{"compound": "Hf2Ti2CN3", "space_group": "Pmmm", "method": "DFT-PBEsol", "ΔE_f [eV per atom]": -1.73}
{"compound": "MgCd₂Hg₂Se₅", "space_group": "Imm2", "method": "DFT (LDA)", "remark": "doubtful: it includes the strain energy of another functional's geometry", "ΔE_f [eV per atom]": -0.52}
{"compound": "KNaYScTe4", "space_group": "P2/m", "method": "DFT-PBEsol", "ΔE_f [eV per atom]": -1.26}
{"compound": "TaSi₃C₄", "space_group": "P3m1", "method": "MS-PBEl", "remark": "doubtful: it includes the strain energy of another functional's geometry", "ΔE_f [eV per atom]": -0.05}
{"compound": "HfCu3S4", "space_group": "P-43m", "method": "SOGGA", "ΔE_f [eV per atom]": -0.58}
{"compound": "CrGa4", "space_group": "Im-3m", "method": "DFT-r2SCAN", "ΔE_f [eV per atom]": -0.11}
{"compound": "MoNi₂", "space_group": "Fd-3m", "method": "vdW-DF", "ΔE_f [eV per atom]": 0.02}
{"compound": "CsKSb₂SSe₃", "space_group": "P1", "method": "PET-OMAD-S (machine-learned potential)", "ΔE_f [eV per atom]": -0.68}
{"compound": "Li₂ReBr₆", "space_group": "R-3", "method": "PET-OMat-S (machine-learned potential)", "remark": "not the ground state; doubtful: it includes the strain energy of another functional's geometry", "ΔE_f [eV per atom]": -1.00}
{"compound": "MgCd₂Se₂Te", "space_group": "Imm2", "method": "vdW-DF-C09", "remark": "doubtful: it includes the strain energy of another functional's geometry", "ΔE_f [eV per atom]": -0.66}
{"compound": "NbTaV", "space_group": "Imma", "method": "MACE-MPA-0 (machine-learned potential)", "ΔE_f [eV per atom]": 0.06}
{"compound": "Bi₄Se₃O₄", "space_group": "Amm2", "method": "DFT-r2SCAN", "ΔE_f [eV per atom]": -0.90}
{"compound": "Hf₃GeC", "space_group": "Cmcm", "method": "MACE-MPA-0 (machine-learned potential)", "ΔE_f [eV per atom]": -0.83}
{"compound": "ordered Sn₀.₂₅Si₀.₇₅", "space_group": "Pmmn", "method": "LDA+SOC", "remark": "doubtful: it includes the strain energy of another functional's geometry", "ΔE_f [eV per atom]": 0.09}
{"compound": "Rb₂TaMnF₆", "space_group": "Fm-3m", "method": "DFT-PBEsol", "ΔE_f [eV per atom]": -2.24}
{"compound": "cadmium germanium nitride", "space_group": "R-3m", "method": "PET-OMAD-S (machine-learned potential)", "ΔE_f [eV per atom]": 0.68}
{"compound": "InGa₅P₄As₂", "space_group": "P1", "method": "r2SCAN+SOC", "remark": "doubtful: it includes the strain energy of another functional's geometry", "ΔE_f [eV per atom]": -0.47}
{"compound": "VTaP₂", "space_group": "Pmc2₁", "method": "DFT (LDA)", "ΔE_f [eV per atom]": -0.89}
{"compound": "beryllium telluride", "space_group": "P4₂/mnm", "method": "DFT-r2SCAN", "ΔE_f [eV per atom]": -0.40}
{"compound": "LaIr₃Cu₂", "space_group": "P6/mmm", "method": "MACE-MPA-0 (machine-learned potential)", "ΔE_f [eV per atom]": -0.33}
{"compound": "In₅PAs₃Sb", "space_group": "Imm2", "method": "r2SCAN+D3(BJ)-ATM", "ΔE_f [eV per atom]": -0.32}
{"compound": "Mg3Pd6Ag2Au", "space_group": "C2/m", "method": "PET-OMAD-S (machine-learned potential)", "ΔE_f [eV per atom]": -0.47}
{"compound": "MoNi4", "space_group": "I4/m", "method": "DFT (LDA)", "ΔE_f [eV per atom]": -0.13}
{"compound": "WPt₂Ni", "space_group": "I4/mmm", "method": "SOGGA11", "ΔE_f [eV per atom]": -0.31}